First-principles data

Y3Co2Zn in P4/mmm, #123 / LDA / net spin moment: 0.00 μB per atom
BeHg2TeSe2 in Cmc2_1, #36 / MACE-MPA-0+D3(BJ) (machine-learned potential) / K0: 56 GPa
CaZrSb2 in Cm, #8 / SG4 / average DOS within approximately ±0.4 eV of the Fermi level: 0.361 states/eV per atom
L12 TiIr3 in Pm-3m, #221 / PBEsol+DMFT / largest local d moment surviving at long times in the paramagnet: 0.025 μ_B / largest unscreened (instantaneous) d-shell local moment: 1.566 μ_B / ratio of the quasiparticle effective mass to the band mass: 1.015
In2Si2O7 in C2/m, #12 / HSE06 / min. optical phonon freq. at Γ (imag. as negative): 110.1 cm⁻¹
ZrTiMoN3 in P312, #149 / SCAN / average DOS within approximately ±0.4 eV of the Fermi level: 0.407 states/eV per atom
Cr3Si in Fm-3m, #225 / SevenNet-0 (machine-learned potential) / min. optical phonon freq. at Γ (imag. as negative): 67.51 cm⁻¹
face-centered cubic Pb / r²SCAN / C44: 17.53 GPa / VRH Poisson's ratio: 0.381 / polycrystalline P-wave velocity: 2.328 km s⁻¹ / isotropic aggregate VS: 1.022 km s⁻¹ / θD from elastic constants: 109.2 K [lab value: C44 14.4 GPa (fcc, single crystal, 298 K), Poisson's ratio 0.431, longitudinal speed of sound 1960 m/s (bulk material), transverse speed of sound 700 m/s, or 0.7 km/s (rolled), Debye temperature 105 K (0 K, from elastic constants)]